Computed values

r²SCAN+rVV10 predicts that the etch step (*N)2SnF2 + H2O(g) → (*N)SnF2(OH) + *NH (H2O breaking the Sn-N back bond; once the site has reacted with 1 HF; Sn in place of the reacting Si atom; the site also has a dative bond to *NH2) on NH2/NH-terminated β-Si3N4(0001) (6.0 NH2/nm², 6.0 NH/nm²) (1.50 nm² cell) (remark: charges from the smooth valence density) has a total Bader charge of the atoms that came from the gas (with the products adsorbed) of -0.19 e.
r²SCAN+rVV10 predicts that the etch step (*O)3Si(CF3) + HF(g) → (*O)2SiF(CF3) + *OH (HF breaking the Si-O back bond) on α-cristobalite SiO2(101) with 4.9 single silanols per nm² (1.63 nm² cell) (remark: charges from the smooth valence density) has a total Bader charge of the atoms that came from the gas (at the transition state) of -0.10 e and a total Bader charge of the atoms that came from the gas (with the products adsorbed) of -0.16 e.